First-principles data

MgInBr2Cl in P4/mmm
functional: GAM
remark: doubtful: the cell and its end members may not have kept one structure
MgInCl3–MgInBr3 mixing energy (Pm-3m endmembers as reference): -5.930 meV per atom